Calculated properties

compound	symmetry	functional	density-of-states mass of the holes [mₑ]	electrons' least distance to the next band, among the states near their edge [eV]	electron mass in the heaviest direction [mₑ]	electrons' distance to the next band at their edge [eV]	hole mass in the lightest direction [mₑ]	hole mass in the heaviest direction [mₑ]
orthorhombic AlGa2InO6	Pna21	r2SCAN+rVV10	8.02	2.14	0.30	2.40	4.83	15.4